- 4H-SiC (P63mc) with Al on 6.25% of the Si sites (3.0×10²¹ cm⁻³), periodic array of neutral dopants, site beside 4 C (hexagonal), at the undoped r2SCAN lattice, a competing form, moved to the site beside 4 C (quasi-cubic), site symmetry 3m: r2SCAN (remark: not checked against measurements) energy above the ground-state defect configuration with 3m site symmetry 0.01 eV, interatomic distance from Al averaged over its first nearest neighbors (1NN) 1.966 Å, smallest interatomic separation between Al and its nearest neighbors (NN) 1.952 Å, length of the longest bond between aluminum and its nearest neighbours 1.970 Å, Al off-centering distance 0.02 Å